zinc-blende GaP (space group F-43m), N on P's site next to O on P's site, charge -1
functional: r2SCAN
atoms-in-molecules (AIM) charge of one gallium atom 1.2 Å from the defect's center: 0.67 e
atoms-in-molecules (AIM) charge of one gallium atom 2.0 Å from the defect's center: 0.85 e
atoms-in-molecules (AIM) charge of one gallium atom 2.8 Å from the defect's center: 1.02 e
atoms-in-molecules (AIM) charge of one gallium atom 2.9 Å from the defect's center: 0.98 e
atoms-in-molecules (AIM) charge of one gallium atom 3.1 Å from the defect's center: 0.96 e
atoms-in-molecules (AIM) charge of one phosphorus atom 3.1 Å from the defect's center: -0.80 e

wurtzite GaN (space group P63mc), interstitial Be, charge +2, atom: Ga with 4 N at 1.87 to 2.03 Å and 1 Be at 2.26 Å, 2.3 Å from the defect
functional: r2SCAN
Ga Bader charge q (ground state): 1.58 e
change in Ga Bader charge relative to the perfect crystal: -0.03 e

vanadium nitride VN (space group No. 187), gallium diffusing by the vacancy mechanism, on V's site, paired with a vacancy of V
functional: r2SCAN
remark: a structure wasn't relaxed in its final electronic state
Bader atomic charge of gallium in the transition-state configuration: 1.53 e
local magnetic moment on Ga in the transition state: 0.02 μ_B
relaxation volume at the saddle point: 3.3 Å^3
shortest Ga–N separation in the transition-state geometry: 2.07 Å
shortest Ga–V separation in the transition-state geometry: 2.64 Å